{"compound": "MgZrPdZn", "space_group": "F-43m", "system": "(110) surface, 4.6 Å film", "method": "DFT (r2SCAN)", "mean distance to the nearest neighbour [Å]": 2.663, "distance between the film's outermost nuclei [Å]": 2.582, "shortest distance between two atoms [Å]": 2.599}
{"compound": "InN", "system": "(10-10) face, 12.3 Å film", "method": "DFT (r2SCAN)", "mean distance to the nearest neighbour [Å]": 2.115, "distance between the film's outermost nuclei [Å]": 10.25, "shortest distance between two atoms [Å]": 2.044}
{"compound": "Cu2AsCl", "space_group": "P3m1, No. 156", "system": "(11-20) face, 10.0 Å film", "method": "DFT (r2SCAN)", "mean distance to the nearest neighbour [Å]": 2.284, "distance between the film's outermost nuclei [Å]": 10.72, "shortest distance between two atoms [Å]": 2.153}
{"compound": "K4ZnSb2", "space_group": "R-3m, No. 166", "system": "(11-20) face, 11.9 Å film", "method": "hybrid DFT (HSE06)", "mean distance to the nearest neighbour [Å]": 3.053, "distance between the film's outermost nuclei [Å]": 8.980, "shortest distance between two atoms [Å]": 2.489}
{"compound": "BaS2", "space_group": "C2/c, No. 15", "system": "(010) face, 9.4 Å film", "method": "DFT-PBEsol", "mean distance to the nearest neighbour [Å]": 2.420, "distance between the film's outermost nuclei [Å]": 7.340, "shortest distance between two atoms [Å]": 2.074}
{"compound": "Li2SrSnSe4", "space_group": "I-42m, No. 121", "system": "(100) face, 10.5 Å film", "method": "hybrid DFT (HSE06)", "mean distance to the nearest neighbour [Å]": 2.609, "distance between the film's outermost nuclei [Å]": 10.12, "shortest distance between two atoms [Å]": 2.505}
{"compound": "Ca2Nb2O7", "space_group": "C2/m, No. 12", "system": "(110) face, 16.4 Å film", "method": "hybrid DFT (HSE06)", "mean distance to the nearest neighbour [Å]": 1.920, "distance between the film's outermost nuclei [Å]": 15.45, "shortest distance between two atoms [Å]": 1.807}
{"compound": "Hf4CuZn3", "space_group": "P4/mmm, No. 123", "system": "(110) face, 6.8 Å film", "method": "DFT (r2SCAN)", "mean distance to the nearest neighbour [Å]": 2.783, "distance between the film's outermost nuclei [Å]": 4.776, "shortest distance between two atoms [Å]": 2.653}
{"compound": "YCu3Ga2", "space_group": "P63/mmc, No. 194", "system": "(10-10) face, 7.1 Å film", "method": "DFT (r2SCAN)", "mean distance to the nearest neighbour [Å]": 2.497, "distance between the film's outermost nuclei [Å]": 6.192, "shortest distance between two atoms [Å]": 2.317}
{"compound": "YB2C2", "space_group": "I4/mcm, No. 140", "system": "(101) face, 12.7 Å film", "method": "DFT (r2SCAN)", "mean distance to the nearest neighbour [Å]": 1.715, "distance between the film's outermost nuclei [Å]": 11.36, "shortest distance between two atoms [Å]": 1.405}
{"compound": "CoPt4Ni4", "space_group": "I4/mmm, No. 139", "system": "(100) face, 15.8 Å film", "method": "DFT (r2SCAN)", "mean distance to the nearest neighbour [Å]": 2.553, "distance between the film's outermost nuclei [Å]": 14.56, "shortest distance between two atoms [Å]": 2.368}
{"compound": "CdGeO3", "space_group": "C2/c, No. 15", "system": "(001) face, 10.5 Å film", "method": "DFT (r2SCAN)", "mean distance to the nearest neighbour [Å]": 1.833, "distance between the film's outermost nuclei [Å]": 9.547, "shortest distance between two atoms [Å]": 1.706}
{"compound": "Sr3Au2Ga4", "space_group": "C2/m", "system": "(010) surface, 9.0 Å film", "method": "DFT (r2SCAN)", "mean distance to the nearest neighbour [Å]": 2.775, "distance between the film's outermost nuclei [Å]": 7.085, "shortest distance between two atoms [Å]": 2.527}
{"compound": "inverse Heusler Fe2CoGe", "system": "(110) face, 6.0 Å film", "method": "DFT (r2SCAN)", "mean distance to the nearest neighbour [Å]": 2.429, "distance between the film's outermost nuclei [Å]": 4.319, "shortest distance between two atoms [Å]": 2.417}
{"compound": "SrMg5In6", "space_group": "Cmmm, No. 65", "system": "(010) face, 14.2 Å film", "method": "DFT (r2SCAN)", "mean distance to the nearest neighbour [Å]": 3.134, "distance between the film's outermost nuclei [Å]": 12.11, "shortest distance between two atoms [Å]": 3.059}
{"compound": "SrHg3", "space_group": "P63/mmc, No. 194", "system": "(0001) face, 10.2 Å film", "method": "DFT (r2SCAN)", "mean distance to the nearest neighbour [Å]": 3.257, "distance between the film's outermost nuclei [Å]": 8.063, "shortest distance between two atoms [Å]": 3.210}
{"compound": "Sr2AsCl", "space_group": "R-3m, No. 166", "system": "(11-20) face, 8.9 Å film", "method": "hybrid DFT (HSE06)", "mean distance to the nearest neighbour [Å]": 2.967, "distance between the film's outermost nuclei [Å]": 6.999, "shortest distance between two atoms [Å]": 2.948}
{"compound": "Ag2GeTe3", "space_group": "Cmc21, No. 36", "system": "(010) face, 3.8 Å film", "method": "hybrid DFT (HSE06)", "mean distance to the nearest neighbour [Å]": 2.583, "distance between the film's outermost nuclei [Å]": 2.088, "shortest distance between two atoms [Å]": 2.494}
{"compound": "La4Zn2O", "space_group": "I4/mmm, No. 139", "system": "(001) face, 14.6 Å film", "method": "DFT (r2SCAN)", "mean distance to the nearest neighbour [Å]": 2.666, "distance between the film's outermost nuclei [Å]": 12.25, "shortest distance between two atoms [Å]": 2.384}
{"compound": "In4GaP2As3", "space_group": "C2, No. 5", "system": "(100) face, 18.7 Å film", "method": "DFT (r2SCAN)", "mean distance to the nearest neighbour [Å]": 2.517, "distance between the film's outermost nuclei [Å]": 17.94, "shortest distance between two atoms [Å]": 2.373}
{"compound": "Fe2Rh6B", "space_group": "Fm-3m", "system": "(111) surface, 13.4 Å film", "method": "DFT-PBEsol", "mean distance to the nearest neighbour [Å]": 2.150, "distance between the film's outermost nuclei [Å]": 11.14, "shortest distance between two atoms [Å]": 1.983}
{"compound": "K3BiO4", "space_group": "P-1, No. 2", "system": "(100) face, 12.1 Å film", "method": "DFT-PBEsol", "mean distance to the nearest neighbour [Å]": 2.260, "distance between the film's outermost nuclei [Å]": 10.98, "shortest distance between two atoms [Å]": 2.017}
{"compound": "NbCoGe", "space_group": "Pnma", "system": "(100) surface, 9.4 Å film", "method": "DFT (r2SCAN)", "mean distance to the nearest neighbour [Å]": 2.404, "distance between the film's outermost nuclei [Å]": 9.293, "shortest distance between two atoms [Å]": 2.263}
{"compound": "Ag2CuSbSe4", "space_group": "I-42m", "system": "(100) surface, 11.5 Å film", "method": "DFT (r2SCAN)", "mean distance to the nearest neighbour [Å]": 2.490, "distance between the film's outermost nuclei [Å]": 11.38, "shortest distance between two atoms [Å]": 2.404}
{"compound": "Cs2TiClBr5", "space_group": "I4mm, No. 107", "system": "(100) face, 11.2 Å film", "method": "hybrid DFT (HSE06)", "mean distance to the nearest neighbour [Å]": 2.739, "distance between the film's outermost nuclei [Å]": 11.19, "shortest distance between two atoms [Å]": 2.320}
{"compound": "Ag2GaBO4", "space_group": "I-4, No. 82", "system": "(100) face, 12.1 Å film", "method": "hybrid DFT (HSE06)", "mean distance to the nearest neighbour [Å]": 1.711, "distance between the film's outermost nuclei [Å]": 12.28, "shortest distance between two atoms [Å]": 1.427}
{"compound": "Rb2LiCrI6", "space_group": "P-3m1", "system": "(10-10) surface, 20.5 Å film", "method": "hybrid DFT (HSE06)", "mean distance to the nearest neighbour [Å]": 2.978, "distance between the film's outermost nuclei [Å]": 18.47, "shortest distance between two atoms [Å]": 2.749}
{"compound": "Zr3Fe2Ir", "space_group": "P4/mmm, No. 123", "system": "(110) face, 9.0 Å film", "method": "DFT (r2SCAN)", "mean distance to the nearest neighbour [Å]": 2.717, "distance between the film's outermost nuclei [Å]": 7.055, "shortest distance between two atoms [Å]": 2.646}
{"compound": "SrCaCu2As2", "space_group": "P-3m1", "system": "(11-20) surface, 4.2 Å film", "method": "hybrid DFT (HSE06)", "mean distance to the nearest neighbour [Å]": 2.536, "distance between the film's outermost nuclei [Å]": 1.986, "shortest distance between two atoms [Å]": 2.340}
{"compound": "TaCo2B4", "space_group": "Immm, No. 71", "system": "(010) face, 7.8 Å film", "method": "DFT (r2SCAN)", "mean distance to the nearest neighbour [Å]": 1.921, "distance between the film's outermost nuclei [Å]": 6.210, "shortest distance between two atoms [Å]": 1.740}
{"compound": "TiAu4", "space_group": "I4/m", "system": "(100) surface, 12.9 Å film", "method": "DFT (r2SCAN)", "mean distance to the nearest neighbour [Å]": 2.771, "distance between the film's outermost nuclei [Å]": 12.11, "shortest distance between two atoms [Å]": 2.724}
{"compound": "Hf3NbAl2", "space_group": "P-3m1, No. 164", "system": "(10-10) face, 8.3 Å film", "method": "DFT (r2SCAN)", "mean distance to the nearest neighbour [Å]": 2.793, "distance between the film's outermost nuclei [Å]": 6.772, "shortest distance between two atoms [Å]": 2.780}